First-principles data

Task: estimate the ωB97X-D3(BJ) result for gaseous acnac⁻ (singlet, anion of: the neutral radical of the 4-methylamino-3-penten-2-onato ligand).
Answer: zero-point vibrational energy 4.091 eV

Q: What does ωB97X-D3(BJ) give for gaseous PdOF⁻ (triplet, anion of: fluorooxopalladium)?
A: The zero-point vibrational energy is 0.097 eV.

Task: estimate the ωB97X-D3(BJ) result for gaseous ZrHCl⁻ (doublet, anion of: chlorohydridozirconium).
Answer: zero-point vibrational energy 0.118 eV

Q: What does ωB97X-D3(BJ) give for gaseous SiI(OMe)3⁺ (doublet, cation of: iodotrimethoxysilane)?
A: The zero-point vibrational energy is 3.548 eV.

Task: estimate the ωB97X-D3(BJ) result for gaseous Fe(CO)4(CNMe)⁺ (doublet, cation of: tetracarbonyl(methyl isocyanide)iron).
Answer: zero-point vibrational energy 2.230 eV

Q: What does ωB97X-D3(BJ) give for gaseous [ZnF2]2 (name: zinc difluoride dimer)?
A: The zero-point vibrational energy is 0.233 eV, the lowest harmonic vibrational wavenumber is 54 cm⁻¹ and the ω$_{max}$ (harmonic) is 678 cm⁻¹.

Task: estimate the ωB97X-D3(BJ) result for gaseous GeCl3(SMe) (name: trichloro(methanethiolato)germane).
Answer: zero-point vibrational energy 1.208 eV

Q: What does ωB97X-D3(BJ) give for gaseous IrS2⁺ (singlet, rearranged, cation of: iridium disulfide) (remark: a ground state's spin is unsure)?
A: The zero-point vibrational energy is 0.077 eV.

Q: What does ωB97X-D3(BJ) give for gaseous SnMe3(SiMe3)⁺ (doublet, cation of: trimethyl(trimethylsilyl)tin)?
A: The zero-point vibrational energy is 5.995 eV.

Q: What does ωB97X-D3(BJ) give for gaseous Ti(NH3)⁺ (quartet, cation of: amminetitanium)?
A: The zero-point vibrational energy is 1.031 eV, the lowest harmonic vibrational wavenumber is 287 cm⁻¹ and the ω$_{max}$ (harmonic) is 3555 cm⁻¹.

Task: estimate the ωB97X-D3(BJ) result for gaseous IrO2Cl2⁺ (singlet, cation of: dichlorodioxoiridium).
Answer: zero-point vibrational energy 0.257 eV, lowest harmonic vibrational wavenumber 151 cm⁻¹ and ω$_{max}$ (harmonic) 1097 cm⁻¹

Q: What does ωB97X-D3(BJ) give for gaseous ZrCl2⁻ (doublet, anion of: zirconium dichloride)?
A: The zero-point vibrational energy is 0.046 eV.